First-principles data

With r²SCAN with HSE06 band edges, we obtain for the point defect K_Ba in double perovskite Ba2ScSbO6 (remark: further charges may be stable) a 300 K emission peak width (FWHM) for capture of a CBM electron by the 0 charge state of 0.55 eV.
With r²SCAN+rVV10 with HSE06 band edges, we obtain for the point defect Br_Se in SiSe2 (I-42d) a PL band width W(300 K) for hole capture by the 0 state of 0.52 eV.
With r²SCAN with HSE06 band edges, we obtain for the point defect Cr_Sn in benitoite-type BaSnSi3O9 a 300 K emission peak width (FWHM) for capture of a CBM electron by the 0 charge state of 0.75 eV.
With r²SCAN with HSE06 band edges, we obtain for the point defect Pm_Cu in CuBSe2 (Pna2_1) a 300 K emission peak width (FWHM) for capture of a CBM electron by the +2 charge state of 0.35 eV.
With r²SCAN with HSE06 band edges, we obtain for the point defect N_O in lanthanum zirconium oxide (La2Zr2O7) (C2/m) (4i site at (0.44, 0, 0.72)) a 300 K emission peak width (FWHM) for capture of a CBM electron by the 0 charge state of 0.69 eV.
Calculations on Cr on Mg's site in Mg2Mo3O8 (P63mc) (site 2b at 1/3 2/3 0.44) with r²SCAN with HSE06 band edges (remark: further charges may be stable) yield a PL band width W(300 K) for hole capture by the 0 state of 0.34 eV.
With r²SCAN with HSE06 band edges, we obtain for the point defect S_F in Na2CaZrSi2O7F2 (P2_1/c) (Wyckoff position 4e at (0.37, 0.13, 0.99)) (remark: further charges may be stable) a 300 K emission peak width (FWHM) for capture of a CBM electron by the 0 charge state of 0.71 eV.
With r²SCAN with HSE06 band edges, we obtain for the point defect N_Ga in strontium gallium nitride (Sr3GaN3) (P6_3/m) a PL band width W(300 K) for hole capture by the 0 state of 0.38 eV.
With r²SCAN with HSE06 band edges, we obtain for Mg on Y's site in Y4Hf3O12 (P-1) (site 2i at 0.11 0.13 0.4) a 300 K emission peak width (FWHM) for capture of a CBM electron by the 0 charge state of 0.72 eV.
With r²SCAN with HSE06 band edges, we obtain for Cs vacancy in cubic perovskite CsCaF3 (Pm-3m) (remark: further charges may be stable) a 300 K emission peak width (FWHM) for capture of a CBM electron by the 0 charge state of 1.01 eV.
With r²SCAN with HSE06 band edges, we obtain for the point defect Si_Ti in TiSi2O6 (C2/c) a 300 K emission peak width (FWHM) for capture of a CBM electron by the +1 charge state of 0.86 eV.
With r²SCAN with HSE06 band edges, we obtain for the point defect V_Y in double perovskite Sr2YSbO6 a 300 K emission peak width (FWHM) for capture of a CBM electron by the -2 charge state of 0.71 eV.
Calculations on the point defect Ba_i in barium titanium oxide (BaTi4O9) (Pmmn) with r²SCAN with HSE06 band edges (remark: further charges may be stable) yield a PL band width W(300 K) for hole capture by the +1 state of 0.61 eV.
With r²SCAN with HSE06 band edges, we obtain for the point defect K_Ba in Ba3Al(BO3)3 (R-3) (remark: further charges may be stable) a 300 K emission peak width (FWHM) for capture of a CBM electron by the 0 charge state of 0.77 eV.
Calculations on the point defect Sb_Ge in Cu2CdGeTe2Se2 (C2) with r²SCAN+rVV10 with HSE06 band edges yield a PL band width W(300 K) for hole capture by the 0 state of 0.20 eV.
With DFT-HSE06, we obtain for Ta on Zr's site in 1T-ZrS2 (P-3m1) a PL band width W(300 K) for hole capture by the 0 state of 0.31 eV.